compound, space group, case, method, remark, ΔHf [eV per atom]
Sn₄HfS₉Se, "Cm, monoclinic", "atomically thin sheet, 1-layer slab", LDA, doubtful: it includes the strain energy of another functional's geometry, -0.69
Cs4Pd2Te3Se, Pm, -, MACE-MPA-0 (machine-learned potential), -, -0.84